Simulation summary

The (V_N + Ge_Ga) complex in wurtzite GaN (space group No. 186) (charge +1, spin 1/2, about C3v symmetry, nucleus: N with 4 Ga at 1.94 to 1.95 Å, 4.93 Å from the atom with the most spin, mean of 3 alike) was studied in PBEsol on HSE06 geometries, where its isotropic ¹⁴N hyperfine coupling a equals 14.5 MHz, its axial ¹⁴N hyperfine coupling b (A∥ = a + 2b) equals 1.80 MHz, its quadrupole coupling eQVzz/h of ¹⁴N equals 0.41 MHz and its net spin on the atom (in its Voronoi cell) equals 0.040 electrons.
Pd_Si in β-Si3N4 (space group No. 176) (charge 0, spin 1, about C1 symmetry, nucleus: N with 2 Si at 1.72 to 1.73 Å and 1 Pd at 1.98 Å, 1.98 Å from the atom with the most spin) was studied in r2SCAN on HSE06 geometries (remark: the ground state is unsure; in a test radical the isotropic part was over 25% off the all-electron value), where its isotropic ¹⁴N hyperfine coupling a equals 9.38 MHz and its axial ¹⁴N hyperfine coupling b (A∥ = a + 2b) equals 3.44 MHz.